1. SrIn7 (space group Fm-3m): DFT (r2SCAN) PDOS(EF) of strontium 4d orbitals per eV per atom of Sr 0.50, PDOS(EF) of indium 5s orbitals per eV per atom of In 0.14, PDOS(EF) of indium 5p orbitals per eV per atom of In 0.38
2. CrMnAs (space group #129): DFT (r2SCAN) PDOS(EF) of chromium 3d orbitals per eV per atom of Cr 0.21, PDOS(EF) of manganese 3d orbitals per eV per atom of Mn 0.11, PDOS(EF) of arsenic 4s orbitals per eV per atom of As 0.004, PDOS(EF) of arsenic 4p orbitals per eV per atom of As 0.090
3. ScHfPd4Si2 (space group Amm2): DFT (r2SCAN) PDOS(EF) of scandium 3d orbitals per eV per atom of Sc 0.50, PDOS(EF) of hafnium 5d orbitals per eV per atom of Hf 0.61, PDOS(EF) of palladium 4d orbitals per eV per atom of Pd 0.21, PDOS(EF) of silicon 3p orbitals per eV per atom of Si 0.41
4. Ba₂Ga₅Ge₃ (space group #72): DFT (r2SCAN) PDOS(EF) of barium 5d orbitals per eV per atom of Ba 0.26, PDOS(EF) of gallium 4s orbitals per eV per atom of Ga 0.067, PDOS(EF) of gallium 4p orbitals per eV per atom of Ga 0.21, PDOS(EF) of germanium 4s orbitals per eV per atom of Ge 0.049, PDOS(EF) of germanium 4p orbitals per eV per atom of Ge 0.21
5. Y₆MnGa₂ (space group #189): DFT (r2SCAN) PDOS(EF) of yttrium 4d orbitals per eV per atom of Y 0.73, PDOS(EF) of manganese 3d orbitals per eV per atom of Mn 0.50, PDOS(EF) of gallium 4s orbitals per eV per atom of Ga 0.018, PDOS(EF) of gallium 4p orbitals per eV per atom of Ga 0.41
6. SrPtGa2 (space group Cmcm): DFT (r2SCAN) PDOS(EF) of strontium 4d orbitals per eV per atom of Sr 0.39, PDOS(EF) of platinum 5d orbitals per eV per atom of Pt 0.22, PDOS(EF) of gallium 4s orbitals per eV per atom of Ga 0.050, PDOS(EF) of gallium 4p orbitals per eV per atom of Ga 0.44
7. Hf₆NiSn₂ (space group #189): DFT (r2SCAN) PDOS(EF) of hafnium 5d orbitals per eV per atom of Hf 0.76, PDOS(EF) of nickel 3d orbitals per eV per atom of Ni 0.35, PDOS(EF) of tin 5s orbitals per eV per atom of Sn 0.009, PDOS(EF) of tin 5p orbitals per eV per atom of Sn 0.19
8. Y₃Pt₅Cu₂ (space group #127): DFT (r2SCAN) PDOS(EF) of yttrium 4d orbitals per eV per atom of Y 0.45, PDOS(EF) of platinum 5d orbitals per eV per atom of Pt 0.19, PDOS(EF) of copper 3d orbitals per eV per atom of Cu 0.11
9. PdCu2Zn2 (space group Immm): DFT (r2SCAN) PDOS(EF) of palladium 4d orbitals per eV per atom of Pd 0.34, PDOS(EF) of copper 3d orbitals per eV per atom of Cu 0.096, PDOS(EF) of zinc 3d orbitals per eV per atom of Zn 0.007
10. CaPd4Si2 (space group P42/mnm): DFT (r2SCAN) PDOS(EF) of calcium 3d orbitals per eV per atom of Ca 0.39, PDOS(EF) of palladium 4d orbitals per eV per atom of Pd 0.32, PDOS(EF) of silicon 3p orbitals per eV per atom of Si 0.64
11. Y5Ru2Sn (space group I4/mcm): DFT (r2SCAN) PDOS(EF) of yttrium 4d orbitals per eV per atom of Y 0.75, PDOS(EF) of ruthenium 4d orbitals per eV per atom of Ru 0.51, PDOS(EF) of tin 5s orbitals per eV per atom of Sn 0.017, PDOS(EF) of tin 5p orbitals per eV per atom of Sn 0.39
12. Rh₅Zn₄In (space group #123): DFT (r2SCAN) PDOS(EF) of rhodium 4d orbitals per eV per atom of Rh 0.61, PDOS(EF) of zinc 3d orbitals per eV per atom of Zn 0.020, PDOS(EF) of indium 5s orbitals per eV per atom of In 0.022, PDOS(EF) of indium 5p orbitals per eV per atom of In 0.15
13. Ba₃Sr₃InGa₂ (space group #189): DFT (r2SCAN) PDOS(EF) of barium 5d orbitals per eV per atom of Ba 0.36, PDOS(EF) of strontium 4d orbitals per eV per atom of Sr 0.26, PDOS(EF) of indium 5s orbitals per eV per atom of In 0.007, PDOS(EF) of indium 5p orbitals per eV per atom of In 0.55, PDOS(EF) of gallium 4s orbitals per eV per atom of Ga 0.009, PDOS(EF) of gallium 4p orbitals per eV per atom of Ga 0.87
14. La2Rh4InGe3 (space group P-4m2): DFT (r2SCAN) PDOS(EF) of lanthanum 5d orbitals per eV per atom of La 0.82, PDOS(EF) of lanthanum 4f orbitals per eV per atom of La 0.10, PDOS(EF) of rhodium 4d orbitals per eV per atom of Rh 0.54, PDOS(EF) of indium 5s orbitals per eV per atom of In 0.058, PDOS(EF) of indium 5p orbitals per eV per atom of In 0.54, PDOS(EF) of germanium 4s orbitals per eV per atom of Ge 0.056
15. Ti₆CuZn₅ (space group #65): DFT (r2SCAN) PDOS(EF) of titanium 3d orbitals per eV per atom of Ti 0.49, PDOS(EF) of copper 3d orbitals per eV per atom of Cu 0.066, PDOS(EF) of zinc 3d orbitals per eV per atom of Zn 0.006
16. Ca₂CuAlO₅ (space group #46): DFT (r2SCAN) PDOS(EF) of calcium 3d orbitals per eV per atom of Ca 0.001, PDOS(EF) of copper 3d orbitals per eV per atom of Cu 0.13, PDOS(EF) of aluminum 3p orbitals per eV per atom of Al 0.004, PDOS(EF) of oxygen 2p orbitals per eV per atom of O 0.027